DFT results

Q: What does HSE06 on r2SCAN geometries give for an O atom (bonded to 2 In, 1 Ga and 1 Zn at 1.84 to 2.35 Å) in a-InGaZnO4 (cooling rate 270 K/ps) (pristine, quenched model 4) (remark: such values missed their lab check; a learned potential made the glass)?
A: The ¹⁷O QCC (C_Q) is -1.94 MHz.